Calculated properties

Mg at the Σ5 symmetric tilt grain boundary on the (210) plane with [001] tilt axis in fcc Ir, on an Ir site at a distance of 2.8 Å from the grain boundary plane, 1 solute atom per 0.83 nm² of boundary / DFT (r2SCAN) (remark: this method missed its lab check) / E_seg relative to a substitutional site in bulk Ir (negative if bound) -0.14 eV
Cu at the Ir(111)/β-Si₃N₄(0001) coincidence interface, solute coverage 1 atom per 1.60 nm², 25:3 coincidence cell, 30° rotation, Si₃N₄ strained 3.2% and 3.2% / RPBE (remark: not checked against measurements; an idealized interface, with no sites tried inside the Si3N4) / minimum segregation energy over all sites, relative to a substitutional site in bulk Ir (negative if bound) -0.79 eV